DFT results

PBEsol (partly with r²SCAN force constants) + T-matrix and Boltzmann transport predicts that Pb substituting for Ga in ZnInGaO₄ (indium gallium zinc oxide) (space group #160) (ordered host, defect charge +1, defect density 1E20/cm³, carrier scattering of phonons omitted, direction-averaged) (remark: the same calculation in r2SCAN missed its lab check on dopants that give free carriers; the defect's scattering is probably a little low; the real, disordered material conducts heat much less well) has a LTC at room temperature with the defect modelled solely by changes in interatomic force constants of 20.8 W m⁻¹ K⁻¹. r²SCAN ΔSCF on r²SCAN+rVV10 geometries predicts that a surface Pd atom (bonded to 9 Pd, and to Si and Cl of the adsorbate; 0.2 Å above the adsorbate-free surface's top heavy atom) beside reacted Si2Cl6 (split into Cl3Si (on Pd), 2 × Cl (on Pd) and ClSi (on Pd)) on bare Pd(111) (coverage 0.95 per nm²) (remark: its lab check passed, but had no case like this; other products may be lower) has a Pd 3d5/2 core-level binding energy relative to E_F (calibrated against one experimental peak) of 335.77 eV, a Pd 3d5/2 CLS relative to the substrate component of 0.68 eV, a Pd 3d5/2 BE shift from the substrate line (initial-state part only) of 0.18 eV and a Pd 3d5/2 XPS shift due to final-state effects, measured from the substrate's own peak of 0.50 eV. r²SCAN+rVV10 predicts that O at an interstitial site in rock-salt lead sulphide has a r_min(O–Pb), charge state q = -2 of 2.30 Å. r²SCAN gives tetragonal (P42/nmc) HfO₂ co-doped with 12.5 at.% Al and 6.25 at.% Mo (cation basis) (zero pressure, one Hf₂₆Al₄Mo₂O₆₄ SQS) (remark: not checked against measurements; the tetragonal cell is distorted, and is tetragonal only on average) a shortest edge length of the pseudo-cubic unit cell of 5.015 Å, a b_pc (a_pc ≤ b_pc ≤ c_pc) of 5.040 Å and a largest pseudocubic lattice parameter of 5.223 Å. harmonic transition-state theory on r²SCAN+rVV10//rev-vdW-DF2 predicts that the reaction SiCl2N(C(CH3)(NCH3))(CH3)* → SiClN(C(CH3)(NCH3))(CH3)* + Cl* on Co/Si-terminated CoSi2(110) (remark: the same calculation in rev-vdW-DF2 missed its lab check on barriers) has a log10 k_fwd (s⁻¹) at 200 °C of 8.2, a log10 k_fwd (s⁻¹) at 300 °C of 9.0, a log10 k_fwd (s⁻¹) at 400 °C of 9.7 and a log₁₀(k_−1/s⁻¹), reverse step, per site with θ = 1 for each reacting adsorbate, T = 300 °C of 9.3. PBEsol ΔSCF on HSE06 geometries predicts that a Si atom (bonded to 1 H at 1.47 Å, 3 O at 1.71 to 1.75 Å and 1 N at 1.89 Å; bonded to the added H; 2.4 Å into the amorphous SiO2 from the interface at the Si face (0001) of 4H-SiC) at interstitial H (charge -1; 2.1 Å into the amorphous SiO2 from the interface at the Si face (0001) of 4H-SiC) in a stack of nitrided SiO₂ on the (0001) and (000-1) faces of 4H-SiC (remark: atoms' shifts narrowly missed their lab check; one small model of the interface; the frozen core made Si's shifts 12% too large in test molecules) has a Si 2p chemical shift relative to the same atom in the absence of the defect of -1.86 eV, an initial-state Si 2p binding energy shift relative to the same atom in the defect-free structure of -1.73 eV and a screening part of the defect-induced Si 2p core-level shift (same atom, with vs. without the defect) of -0.13 eV. LAK on r²SCAN geometries gives GaN (space group P63mc) doped with 2.7×10²¹ cm⁻³ Sn (6.25% of the N sublattice) (periodic charge-neutral doping, pristine r2SCAN lattice constants, SOC not included) (remark: not checked against measurements) a calculated average energy of the next-to-lowest majority-spin dopant-induced band in the gap, from the valence band edge of 1.69 eV, a calculated bottom of the second-lowest majority-spin impurity band in the gap above the valence band edge of 1.43 eV, a calculated top of the second-lowest majority-spin impurity band in the gap above the valence band edge of 2.92 eV, an electron occupancy of the next-to-lowest majority-spin impurity band in the gap of 97 %, a share on Sn of the second-lowest majority-spin impurity band in the gap of 35 % and a percentage of the second-lowest-energy majority-spin dopant-induced gap band residing on atoms next to tin of 24 %. r²SCAN predicts that an O atom (bonded to 2 Ga and 2 Zn; 3.07 Å from the defect) at interstitial H (charge +1; as a hydroxyl; nearest metals Zn at 2.4 Å, Ga at 2.4 Å, Zn at 2.5 Å, Zn at 2.7 Å and Ga at 2.9 Å) in amorphous oxide of Ga and Zn in the atomic ratio 1:2 (remark: not checked against measurements; a learned potential made the glass; without the cell's charged background, about 0.2 eV higher per unit of positive charge; with the core hole its sign may differ) has a ΔE_B(O 1s, initial state) with respect to the pristine-film O average of 0.61 eV and an initial-state O 1s core-level binding energy shift relative to the same atom in the defect-free structure of 0.08 eV. rev-vdW-DF2 predicts that the band of the antisymmetric Hf-N stretch of N bonded to two C and Hf (mixed with the rock of CH3 bonded to C; one mode per cell) at the reacting site after the step Si-H* + Hf(NEtMe)4 → Si-Hf(NEtMe)3* + HNEtMe on dimerized 2×1 (100) surface of Si₀.₅Ge₀.₅ with one hydrogen atom chemisorbed on each dimer atom (1.2 nm² surface cell) (remark: one random arrangement of the alloy; the product may have lower forms) has an average bond length for the stretching mode of 2.016 Å. r²SCAN+rVV10 predicts that the reaction Ge-Ge + HCl → Ge-Cl + H-Ge of one molecule with one Ge-Ge bond in amorphous GeSe (at one 2.5 Å bond picked as typical, with the attacked Ge bonded to 3 Se and 1 Ge, and the leaving Ge to 4 Ge at angles of 82°, 107° and 112° to the bond, with the molecule beside it, before it reacts) (remark: a learned potential made the glass) has a distance of the leaving Ge from the Ge under attack of 2.51 Å, a distance between the attacked Ge and the Cl of the molecule of 2.99 Å, a separation between the incoming molecule's Cl and the transferred H of 1.34 Å and a separation between the departing germanium and the hydrogen being transferred of 4.01 Å. ωB97X-D3(BJ) predicts that the transition state of the gas-phase protolysis RuH(O)F3 + H2 → RuH2(O)F2 + HF (singlet path) has a forming H–F bond length of 1.33 Å and a Mayer bond order (MBO) of the H–F bond being formed of 0.24. rev-vdW-DF2//r²SCAN+rVV10 gives CF₄/GaAs(110), clean surface (undissociated, 0.74 molecules/nm²) (remark: the same calculation in r2SCAN+rVV10 missed its lab check) an adsorption energy (negative if bound) of -0.15 eV. r²SCAN predicts that Ta at the coincidence interface of Cu(001) with TiN(001) (one solute atom per 0.83 nm², matched at 13:9 surface cells, rotated by 33.7°, TiN strained by 1.5% and 1.5%) (remark: this method missed its lab check; an idealized interface, with no sites tried inside the TiN) has a solute-induced change in the work of separation per solute atom in the Rice-Wang model, solute on the Cu side after fracture (negative = embrittling) of 1.79 eV and a segregation-induced change in ideal work of fracture per unit area, solute ending up on the Cu fracture surface of 0.35 J m⁻². r²SCAN with a full core hole gives an O atom (neighbours Zn at 1.94 Å (which has 4 O), Ga at 1.99 Å (5 O), Zn at 2.16 Å (5 O), In at 2.27 Å (6 O)) in amorphous In-Ga-Zn oxide (In:Ga:Zn = 2:1:3) (defect-free, quenched sample 6, 1 eV broadening, energy scale calibrated to ZnO's measured peak) (remark: not checked against measurements; a learned potential made the glass) an O K-edge absorption cross section at the 1st of 2 peaks of 1.04 Mb and a X-ray absorption cross-section σ at the 2nd of 2 O K-edge peaks of 0.89 Mb. r²SCAN predicts that S on O's site next to a vacancy of O in β-Ga2O3 (space group C2/m) (on the O site with 3 Ga neighbours at a mean 1.91 Å and the O site with 3 Ga neighbours at a mean 1.91 Å, net spin 0 μB at charge +2 and 1 μB at charge +1, in a metastable form at charge +2) (remark: one charge is never the lowest (negative U); one vibration describes it poorly; from an extrapolated curve; such values missed their lab check) has a Huang-Rhys parameter for charge state +1, from the relaxed geometry of charge state +2 of 73. LAK on r²SCAN geometries gives an O atom (bonded to 1 In and 3 Zn; 2.96 Å from the defect) (the higher in coupling of 2 such) at an O vacancy (charge +2; the missing O was bonded to 2 In and 2 Zn; nearest metals Zn at 2.3 Å, Zn at 2.4 Å, In at 2.4 Å, In at 2.7 Å and Zn at 2.9 Å) in amorphous oxide of In and Zn in the atomic ratio 1:5 (remark: such values missed their lab check; a learned potential made the glass; the sign means little, as η is near 1) a ¹⁷O quadrupole coupling constant (C_Q) of -1.19 MHz.